Calculated properties

| crystal | space group | method | heat of formation [eV/atom] |
|---|---|---|---|
| CuAg4Au3Al | Cm | r2SCAN meta-GGA | -0.09 |